First-principles data

Q: What does r2SCAN meta-GGA give for a Hf dopant on a Ba site (Hf_Ba) (site 2 of 3) in tetragonal Ba3LaTi4O12 (P4/mmm) (1 in 6)?
A: The unit-cell edge length a is 5.629 Å, the unit-cell parameter c is 7.945 Å and the ΔV_atom/V_atom is -0.030 %.

Task: estimate the r2SCAN meta-GGA result for a Pd dopant on a Li site (Pd_Li) (site 3 of 4) in rhombohedral Li4CuCl5 (R3m) (1 in 16).
Answer: computed widest gap in the density of states around EF 1.749 eV and computed E_LUMO − E_HOMO 0.421 eV

Task: estimate the DFT-LDA result for rhombohedral MgSc4PdCu2(11-20) surface (R-3m) (11.7 Å film).
Answer: work function φ 3.11 eV

Task: estimate the r2SCAN meta-GGA result for Mn substituting for Zn in Cd3ZnS3Te (P3m1) (1 in 4).
Answer: unit-cell edge length a 4.192 Å, unit-cell parameter c 13.81 Å, average nearest-neighbor distance at the 4-coordinate dopant site 2.511 Å and ΔV_atom/V_atom 0.566 %

Task: estimate the r2SCAN meta-GGA result for a neutral Mg vacancy (Vac_Mg) (site 1 of 2) in rhombohedral Mg2ScVO6 (R3) (40-atom cell).
Answer: average outward displacement of the defect's nearest neighbors 0.130 Å and maximum host-atom displacement 0.239 Å

Task: estimate the DFT-LDA result for monoclinic Nb2WSe6 (C2/m).
Answer: computed electronic band gap 0.00 eV

Q: What does r2SCAN+rVV10 give for monoclinic Ca2HfPbO6(010) surface (P2_1/c) (5.8 Å film)?
A: The E_vac − E_CBM is 3.57 eV.

Task: estimate the DFT (PBEsol) result for Mg substituting for Na (6-fold site) in Fr2Na3I5 (C2/m) (1 in 9).
Answer: energy of substitution 2.13 eV

Task: estimate the HSE06 hybrid DFT result for RbKGe2H6 (Pm).
Answer: incompressibility 11 GPa

Task: estimate the DFT (PBEsol) result for trigonal RhPd(10-10) surface (P-3m1) (9.4 Å film).
Answer: density of states within about 0.2 eV of the Fermi energy 1.800 states/eV per atom

Q: What does HSE06+D3 give for a sheet of HgPF6Br (P1) (1 layer) (remark: doubtful)?
A: The E_vac − E_VBM is 11.11 eV.

Q: What does r2SCAN+rVV10 give for a Cu dopant on a Mn site (Cu_Mn) in cubic MnAl (Pm-3m) (1 in 16)?
A: The density of states within about 0.4 eV of the Fermi energy is 0.490 states/eV per atom, the spin polarization near the Fermi level is -37.92 %, the total spin magnetic moment of the cell is 48.27 μB and the maximum spin magnetic moment on a single atom is 3.400 μB.

Q: What does r2SCAN meta-GGA give for a slab cut parallel to the (001) plane of YPt4Ge (about 14 Å thick (on the ordered crystal's own axes))?
A: The work function φ is 3.80 eV.

Task: estimate the BLYP result for neutral antisite Mo on the Pt sublattice (Mo_Pt) (site 5 of 5) in tetragonal MoCoPt14 (P4/mmm) (32-atom cell, from the pure elements) (remark: doubtful: it includes the strain energy of another functional's geometry).
Answer: defect formation enthalpy ΔHf -0.93 eV

Q: What does r2SCAN+D3(BJ)-ATM give for a neutral S vacancy (V_S) in hexagonal Hf4ZnN2S (P-6m2) (32-atom cell)?
A: The density of states within about 0.4 eV of the Fermi energy is 0.318 states/eV per atom.

Task: estimate the r2SCAN meta-GGA result for a Se dopant on a Te site (Se_Te) in trigonal Zr6CuTe2 (P31m) (1 in 12).
Answer: density of states within about 0.4 eV of the Fermi energy 0.609 states/eV per atom

Q: What does HSE06 hybrid DFT give for VNi4Al (C2/m)?
A: The volume per atom is 11.2 Å^3/atom.

Task: estimate the BEEF-vdW result for tetragonal Mg4ZnIn5 (P4/mmm) (remark: doubtful).
Answer: density of states within about 0.2 eV of the Fermi energy 0.374 states/eV per atom

Task: estimate the AM05 result for a Bi dopant on a Mg site (Bi_Mg) in α-PbO2-type MgF2 (1 in 8).
Answer: total spin magnetic moment of the cell 0.999 μB and maximum spin magnetic moment on a single atom 0.547 μB

Q: What does DFT (PBEsol) give for Ga6Al4P8SbAs (Pm)?
A: The volume per atom is 21.3 Å^3/atom.

Task: estimate the HSE06 hybrid DFT result for neutral antisite C on the Si sublattice (C_Si) (site 5 of 5) in trigonal Si5C3 (P3m1) (32-atom cell).
Answer: density of states within about 0.4 eV of the Fermi energy 0.096 states/eV per atom

Q: What does HSE06 hybrid DFT give for a neutral Mn vacancy (V_Mn) in rhombohedral Mn3WO6 (R-3) (40-atom cell) (remark: not the ground state; doubtful)?
A: The computed widest gap in the density of states around EF is 1.687 eV.

Q: What does DFT (PBEsol) give for orthorhombic Cu2SnSSe2 (Cmc2_1)?
A: The formation energy per atom is -0.28 eV per atom.

Q: What does r2SCAN+SOC give for CuInSn (R-3m)?
A: The density of states within about 0.2 eV of the Fermi energy is 0.350 states/eV per atom.

Task: estimate the WC result for a neutral Au vacancy (V_Au) (8-fold site) in rhombohedral Ca4RhAu3 (R-3m) (32-atom cell).
Answer: density of states within about 0.4 eV of the Fermi energy 0.476 states/eV per atom

Task: estimate the PET-OMAD-S (machine-learned potential) result for Cd substituting for Mg in Mg2Pt9Sb (P4/mmm) (1 in 8).
Answer: energy of substitution 1.56 eV

Q: What does r2SCAN+rVV10 give for a neutral F vacancy (V_F) (site 1 of 3) in monoclinic MgSnFeF6 (C2) (27-atom cell)?
A: The total spin magnetic moment of the cell is 11 μB and the maximum spin magnetic moment on a single atom is 3.522 μB.

Q: What does HSE06 hybrid DFT give for hexagonal GdPtP(11-20) surface (P-6m2) (10.3 Å film)?
A: The density of states within about 0.2 eV of the Fermi energy is 0.198 states/eV per atom, the spin polarization near the Fermi level is 11.27 % and the maximum spin magnetic moment on a single atom is 7.125 μB.

Q: What does AM05 give for the (11-20) surface of LaLuO3 (P3m1) (3.7 Å film)?
A: The E_vac − E_VBM is 4.23 eV.

Q: What does HSE06 hybrid DFT give for tetragonal BaAg2Zn2(100) surface (I4/mmm) (7.1 Å film)?
A: The work function φ is 3.13 eV.

Q: What does DFT (PBEsol) give for a neutral Ga vacancy (V_Ga) (site 1 of 2) in orthorhombic CaYAu2Ga4 (Amm2) (32-atom cell)?
A: The density of states within about 0.4 eV of the Fermi energy is 0.339 states/eV per atom.

Task: estimate the DFT (PBEsol) result for tetragonal Ba2TbNbO6(100) surface (I4/m) (8.9 Å film).
Answer: magnetic moment 0.60 μ_B/atom